Computed values

## H_i defect in amorphous In-Ga-Zn oxide, cation ratio In:Ga:Zn = 2:1:3, structure 1, 162 atoms per cell, EF = EC, μ = ½E(H2)
DD-PBE0 results
remark: a learned potential made the glass; not checked against measurements; includes a lasting rearrangement of the glass
formation energy of the charge -1 defect at its most stable site as an OH group with two electrons trapped alongside: 0.09 eV

## a-In–Ga–Zn–O with cation ratio In:Ga:Zn = 1:1:4, O atom (bonded to 4 Zn; 3.46 Å from the defect) at interstitial H (charge -1; as H on metal; nearest metals Zn at 1.6 Å, Ga at 2.2 Å, Ga at 2.6 Å, Ga at 3.0 Å and Zn at 3.1 Å)
r²SCAN results
remark: such values missed their lab check; a learned potential made the glass; usually not the lowest form at this charge; includes a lasting rearrangement of the glass
¹⁷O QCC (C_Q): 1.40 MHz
ηQ: 0.42

## pristine aluminum (111) substrate, C atom (in C3H9Si; bonded to 3 H and Si; one of 3 alike) of the adsorbed product of the step SiHMe3 → SiMe3* + H*, surface coverage 0.91 nm⁻²
r2SCAN ΔSCF on r2SCAN+rVV10 geometries results
remark: not checked against measurements; the product may have lower forms
core-level C 1s binding-energy shift (relative to C bonded to 3 H and Si in gaseous SiHMe3, after adding the adsorbate-free surface's work function): -1.86 eV
initial-state part of the C 1s shift (relative to C bonded to 3 H and Si in gaseous SiHMe3, after adding the adsorbate-free surface's work function): 0.16 eV
final-state (screening) part of the C 1s shift (relative to C bonded to 3 H and Si in gaseous SiHMe3, after adding the adsorbate-free surface's work function): -2.02 eV

## Si, nearest-neighbor Zn_{Si}–Co_{i} pair, -1 charge state, spin-1, near-C_3v symmetry
DD-PBE0 on HSE06 geometries results
net spin magnetization summed over all Co sites: 1.54 electrons
net spin magnetization summed over all Si sites: 0.38 electrons
net spin magnetization summed over all Zn sites: 0.08 electrons

## pristine (111) facet of Ir, ordered monolayer of the thiol C6H5F9S (R-SH → RS* + ½ H2, R = 1H,1H,2H,2H-perfluorohexyl), surface density 2.24 molecules per nm², 1 in each cell
optB88-vdW on rev-vdW-DF2 geometries results
remark: not checked against measurements; a thicker slab probably binds a little more strongly
average reaction energy per adsorbate (uncoated surface and gas as reference, negative = favourable): -2.32 eV

## TiB2 [P6/mmm], substitutional Zn impurity at the B site
r²SCAN results
remark: not checked against measurements; may not be converged with the cell's size
heat of solution of zinc (references: bulk Zn and bulk B): 4.06 eV

## amorphous InGaZnO4 of low density (5.24 g/cm³), Ga atom (neighbours O at 1.81, 1.81, 1.86 and 1.88 Å; nearest metal Zn at 2.79 Å; 2.4 Å from the defect) at interstitial H (charge +1; as a hydroxyl; nearest metals Ga at 2.4 Å, In at 2.6 Å, Zn at 2.7 Å, Ga at 2.9 Å and Zn at 3.4 Å)
HSE06 ΔSCF on r2SCAN geometries results
remark: not checked against measurements; a learned potential made the glass; without the cell's charged background, about 0.2 eV higher per unit of positive charge
ΔEB(Ga 2p) with respect to the pristine-film Ga average: 0.47 eV

## amorphous In-Ga-Zn oxide (In:Ga:Zn = 3:2:1), In atom (bonded to 5 O; 3.98 Å from the defect) at interstitial H (charge -1; as H on metal; nearest metals In at 1.8 Å, In at 2.2 Å, Ga at 3.0 Å, Zn at 3.6 Å and In at 3.7 Å)
LAK on r2SCAN geometries results
remark: such values missed their lab check, which had only other elements; a learned potential made the glass; usually not the lowest form at this charge; includes a lasting rearrangement of the glass
indium-115 quadrupolar coupling C_Q: 161 MHz

## a single Ti adatom at a close-packed step of Ni(100)
transition-state theory on RPBE results
remark: the same calculation in r2SCAN+rVV10 missed its lab check on barriers
hop frequency per pathway along the bottom of the step at 25 °C: 1.6e+06 s⁻¹
hop frequency per pathway along the bottom of the step at 100 °C: 3.1e+07 s⁻¹
hop frequency per pathway along the bottom of the step at 250 °C: 8.8e+08 s⁻¹
hop frequency per pathway along the bottom of the step at 400 °C: 5.7e+09 s⁻¹

## α-cristobalite SiO2(101) slab bearing 4.9 single silanols (≡Si-OH) per square nanometer of surface, band of the rock of CH3 bonded to Si (mixed with the symmetric Si-C stretch of CH3 bonded to Si; Si-O stretch of O bonded to C and Si; the 2nd highest in wavenumber of 3 such; 2 modes per cell) at the reacting site after the step O-H* + SiMe3(OMe) → O-SiMe2(OMe)* + CH4, 1.6 nm² supercell
GGA-PBEsol results
remark: not checked against measurements; the product may have lower forms; rough, from few k-points
IIR per cell (in-plane, x + y): 75 km/mol

## dissociation of adsorbed Al(C2H5)3Cl into Al(C2H5)3* and Cl* on Al-terminated NiAl(100)
harmonic transition-state theory on r2SCAN+rVV10//rev-vdW-DF2 results
remark: the same calculation in rev-vdW-DF2 missed its lab check on barriers
lg(k_fwd/s⁻¹) at 200 °C: 5.8
lg(k_fwd/s⁻¹) at 300 °C: 7.1
lg(k_fwd/s⁻¹) at 400 °C: 8.1
lg(k_rev/s⁻¹) at 300 °C, site-normalised, unit coverages: 5.6

## gaseous ZnH, name: zinc monohydride
G0W0@ωB97X-D3(BJ)//ωB97X-D3(BJ) results
remark: not checked against measurements
binding energy of occupied level 1 counted down from the HOMO, degenerate levels counted once: 7.8 eV
binding energy of occupied level 2 counted down from the HOMO, degenerate levels counted once: 11.2 eV
binding energy of occupied level 3 counted down from the HOMO, degenerate levels counted once: 12.2 eV
binding energy of occupied level 4 counted down from the HOMO, degenerate levels counted once: 17.3 eV

## amorphous Ga-Zn oxide (Ga:Zn = 1:1), O atom (bonded to 1 Ga and 2 Zn; 2.89 Å from the defect) at interstitial H (charge +1; as a hydroxyl; nearest metals Zn at 2.4 Å, Zn at 2.4 Å, Zn at 2.6 Å, Ga at 2.7 Å and Zn at 2.7 Å)
HSE06 on r2SCAN geometries results
remark: such values missed their lab check; a learned potential made the glass; includes a lasting rearrangement of the glass
¹⁷O QCC (C_Q): 5.35 MHz

## wurtzite GaN [P63mc], Li on Ga's site next to P on N's site, in its lowest form at each charge
HSE06 results
remark: not checked against measurements
relaxation volume ΔV_rel of the -1 charge state, Fermi energy at the valence band edge: 11.7 Å3
relaxation volume for q = -1, EF at the CBM: 5.6 Å3
formation energy shift per percent of tensile biaxial (001) strain, q = -1, at EF = EV: -299 meV/%
dE^f/dε under [100] uniaxial tension, charge state -1, EF = EV: -102 meV/%

## 4H-CSi, Ru_{i} defect, total magnetization (μB): 0 for q = 0, 1 for q = -1
HISS results
remark: one charge is never the lowest (negative U); such values missed their lab check
structural relaxation energy of the q = 0 state from the atomic positions of the q = -1 state: 0.66 eV
HR factor, q = 0, starting at the q = -1 geometry: 21
ħΩ (charge 0, 0/-1 configuration coordinate): 29 meV
structural relaxation energy of the q = -1 state from the atomic positions of the q = 0 state: 0.83 eV
HR factor, q = -1, starting at the q = 0 geometry: 21
ħΩ (charge -1, 0/-1 configuration coordinate): 36 meV

## amorphous ternary oxide containing indium and gallium in a mole ratio of 1 to 5, Ga atom (bonded to 5 O; 3.51 Å from the defect) at interstitial H (charge -1; as a hydroxyl; nearest metals Ga at 2.3 Å, Ga at 2.6 Å, In at 2.7 Å, Ga at 2.8 Å and Ga at 3.1 Å)
r²SCAN results
remark: not checked against measurements; a learned potential made the glass; metals trap two of the electrons, and in HSE06 such forms are almost never as stable as charge +1; without the cell's charged background, about 0.2 eV higher per unit of positive charge; with the core hole its sign may differ
initial-state Ga 1s core-level binding energy shift relative to the Ga average in the defect-free film: 0.02 eV
initial-state Ga 1s core-level binding energy shift relative to the same atom in the defect-free structure: -0.03 eV

## metathesis reaction BH2Br + SiH4 → BH3 + SiH3Br in the gas phase
CCSD(T)//ωB97X-D3(BJ) results
remark: not checked against measurements; its basis overbinds saddles with such heavy atoms, so the barrier is probably too low
enthalpy barrier at 298 K with respect to the free reactants on the singlet potential energy surface: 56.5 kJ/mol

## YCoSi2 [Cmcm], (001) top surface, current in that plane and perpendicular to [100], single crystal with fully diffuse surfaces
r2SCAN + a Boltzmann size-effect model results
remark: not checked against measurements; its bulk resistivity comes from a calculation that missed its lab check
resistivity at 295 K for a film thickness of 5 nm: 117 μΩ-cm
resistivity at 295 K for a film thickness of 10 nm: 95.5 μΩ-cm
resistivity at 295 K for a film thickness of 20 nm: 84.3 μΩ-cm

## amorphous Ga2O3, O atom (bonded to 3 Ga; 1.94 Å from the defect) at interstitial H (charge -1; as a hydroxyl; nearest metals Ga at 2.5 Å, Ga at 2.5 Å, Ga at 2.8 Å, Ga at 2.9 Å and Ga at 3.1 Å)
r²SCAN results
remark: not checked against measurements; a learned potential made the glass; metals trap two of the electrons; without the cell's charged background, about 0.2 eV higher per unit of positive charge; with the core hole its sign may differ
initial-state O 1s core-level binding energy shift relative to the O average in the defect-free film: -0.42 eV
initial-state O 1s core-level binding energy shift relative to the same atom in the defect-free structure: -0.19 eV

## a free-standing (100) film of 6 cation layers cut from cubic (Fm-3m) HfO2, with 2 H2O taken up on each face per 25 Å² cell
r2SCAN+rVV10 results
remark: not checked against measurements; the film left that phase as it relaxed, and what it became depends on the search; sensitive to the arrangement of H
relative change in interlayer spacing from the bulk value for cation layers 1 and 2 (layer 1 at the face with the higher vacuum level): 3.4 %
relative change in interlayer spacing from the bulk value for cation layers 2 and 3 (layer 1 at the face with the higher vacuum level): 3.6 %
relative change in interlayer spacing from the bulk value for cation layers 3 and 4 (layer 1 at the face with the higher vacuum level): 3.7 %
relative change in interlayer spacing from the bulk value for cation layers 4 and 5 (layer 1 at the face with the higher vacuum level): 3.7 %
relative change in interlayer spacing from the bulk value for cation layers 5 and 6 (layer 1 at the face with the higher vacuum level): 4.3 %

## pristine molybdenum (110) substrate, surface Mo atom (bonded to 10 Mo, and to O of the adsorbate; 0.1 Å above the adsorbate-free surface's top heavy atom; one of 2 alike) beside intact adsorbed SiPh(OMe)3, surface coverage 0.65 nm⁻²
r2SCAN+rVV10 results
lower end of the Mo–Mo bond-length range: 2.71 Å
upper end of the Mo–Mo bond-length range: 3.18 Å
distance from surface Mo to the bonded O atom of the adsorbate: 2.27 Å

## clean MgO(100) slab, ligand transfer O* + GeF4 → O-GeF3* + F*, which hands F to a top Mg atom (originally bonded to 5 O), surface unit cell of 1.41 nm²
HSE06-D3(BJ)//r2SCAN+rVV10 results
remark: not checked against measurements
adsorption energy before reaction (negative if bound): -2.46 eV
reaction energy from the separated reactants to the product: -0.31 eV

## migration of the O atom from a deeper site toward the Sc-terminated (010) surface of ScSi, axes c < a < b, the most weakly bound atom of an adsorbed layer of 5.2 O atoms/nm² (3 per cell), with the others left on the surface, from its most stable site up to 2.15 Å deep to that on the surface
RPBE on rescaled rev-vdW-DF2 geometries results
remark: not checked against measurements
effective barrier for the overall process, ZPE not included: 0.63 eV

## adsorbed HCO on Ru(10-15) with preadsorbed CO at 8.9 per nm², 1.35 nm² surface supercell
r2SCAN+rVV10//rev-vdW-DF2 results
remark: the same calculation in rev-vdW-DF2 missed its lab check on clean surfaces; the layer rearranges into a higher form than its reference, and a lower one may exist; the search may have missed a lower arrangement of the layer
formation energy E_f with respect to gaseous CH4, H2O and H2: 1.32 eV
coverage-induced change in adsorption energy from the clean surface (positive if weaker): 0.67 eV

## ZrCl4 adsorbed on AlN(10-10), with one NH2 on each top Al and one H on each top N, coverage 1.08 per nm², intact
ωB97M-V//r2SCAN+rVV10 results
remark: not checked against measurements
adsorption energy (negative if bound): -2.32 eV

## Al3Ru2 [I4/mmm], freestanding (110) thin film (t = 0.44 nm), 2-atomic-layer film with current flowing along [1-10] at 300 K
PBEsol on rescaled r2SCAN geometries results
remark: not checked against measurements; functionals differ widely on its moments
ballistic conductance divided by width (Gb/W): 5.11 G₀/nm
ballistic conductance per unit area: 0.912 ×10¹⁵ S/m²
(G_bal/A)/(G_bal/A)_bulk: 1.76
bulk-normalized conductivity (CRTA, same τ as bulk): 1.15

## amorphous ternary oxide containing indium and zinc in a mole ratio of 2 to 1, O atom (bonded to 2 In and 2 Zn at 1.91 to 2.26 Å), defect-free quenched configuration #5
LAK on r2SCAN geometries results
remark: such values missed their lab check; a learned potential made the glass
¹⁷O QCC (C_Q): -1.92 MHz

## gaseous SnCl2(OH), name: dichloro(hydroxo)tin
G0W0@ωB97X-D3(BJ)//ωB97X-D3(BJ) results
remark: not checked against measurements
binding energy of occupied level 1 counted down from the HOMO, degenerate levels counted once: 9.7 eV
binding energy of occupied level 2 counted down from the HOMO, degenerate levels counted once: 11.9 eV
binding energy of occupied level 3 counted down from the HOMO, degenerate levels counted once: 12.0 eV
binding energy of occupied level 4 counted down from the HOMO, degenerate levels counted once: 12.0 eV
binding energy of occupied level 5 counted down from the HOMO, degenerate levels counted once: 12.2 eV
binding energy of occupied level 6 counted down from the HOMO, degenerate levels counted once: 12.4 eV

## baddeleyite (O2Zr), nearest-neighbor Si_{Zr}–Va_{O} pair, charge +1, spin 1/2, on the O site with 3 Zr at a mean 2.09 Å, about C1 symmetry, nucleus: O with 4 Zr at 2.12 to 2.34 Å, 2.12 Å from the atom with the most spin
HSE06 results
remark: this charge is never the stable one
isotropic ¹⁷O hyperfine constant A_iso: -8.88 MHz
A_dip(¹⁷O) (A∥ = A_iso + 2A_dip): -1.69 MHz
¹⁷O nuclear quadrupole coupling e²Qq/h: -0.62 MHz
quadrupolar asymmetry parameter ηQ: 0.64
Voronoi spin population of the atom: 0.012 electrons
s-projected spin magnetization within the atom's PAW sphere: 0.001 electrons

## OZn, nearest-neighbor Ag_{Zn}–Va_{Zn} pair, lowest-energy configuration for each charge state
HSEsol results
remark: not checked against measurements
ε(0/-1) − Ev: 0.60 eV
pressure derivative of the (0/-1) level position above the valence-band maximum: -9 meV/GPa
d[EC − ε(0/-1)]/dP: 23 meV/GPa

## alpha-Al2O3, Se_{O} defect, lowest-energy configuration for each charge state
HSE06 results
remark: not checked against measurements
change in defect formation energy at -1.5% volumetric strain under hydrostatic deformation, charge state 0: 446 meV
change in defect formation energy at +1.5% volumetric strain under hydrostatic deformation, charge state 0: -437 meV
ΔE_form (-2% biaxial strain, (001) plane, q = 0): 946 meV
ΔE_form (+2% biaxial strain, (001) plane, q = 0): -916 meV
E_form(ε = -1%) − E_form(ε = 0), uniaxial σ ∥ [100], q = 0, lowest-energy orientation: 164 meV
E_form(ε = +1%) − E_form(ε = 0), uniaxial σ ∥ [100], q = 0, lowest-energy orientation: -165 meV

## bare bixbyite In2O3(111), Cl atom (bonded to 2 In of the surface) of reacted BCl3 (split into BCl2 (on O) and Cl (on In)), coverage 0.56 per nm²
r2SCAN ΔSCF on r2SCAN+rVV10 geometries results
remark: its lab check passed, but had no case like this; other products may be lower
EB(Cl 2p3/2) (adsorbate-free surface E_vac = 0, calibrated to one experimental line): 203.51 eV